Computed values

Compound & Space group & Theory & Static dielectric constant ε$_{0}$ \\
\hline
LaBa$_{2}$N$_{2}$Cl & Pc & r2SCAN+rVV10 & 30.0 \\
RhLaSe & F-43m & r2SCAN+rVV10 & 22.0 \\
Ca$_{2}$SbO$_{6}$H$_{3}$ & Cm & r²SCAN & 7.2 \\
GaSc$_{2}$F$_{9}$ & P-3m1 & r²SCAN & 6.7 \\